Computed values

At the RPBE//r2SCAN+rVV10 level, the reaction GeCl4(g) → GeCl3* + Cl* (dissociative adsorption) at two neighbouring top atoms (bare Si and bare Si) on H-terminated Si(111) except at the reaction site (1.15 nm² cell) (remark: not checked against measurements) shows an adsorption energy before reaction (negative if bound) of 0.22 eV and an energy of the product relative to the separated reactants of -2.28 eV. At the RPBE//r2SCAN+rVV10 level, the etch step (*O)3SnF + H2O(g) → (*O)2SnF(OH)···*OH (H2O adding across the Sn-O back bond; Sn in place of the reacting Si atom) on α-cristobalite SiO2(101) with 4.9 single silanols per nm² (1.63 nm² cell) (remark: not checked against measurements) shows a reactant adsorption energy (negative if bound) of -0.33 eV, an E(product) − E(separated reactants) of -0.14 eV and a relative energy of the product at the best site found (separated reactants as zero) of -0.23 eV.